Simulation summary

- Ti6ZrMoC4 in R3m: SevenNet-l3i5 (machine-learned potential) (remark: without LO-TO splitting) highest phonon wavenumber at q = 0 (without LO–TO splitting) 683 cm-1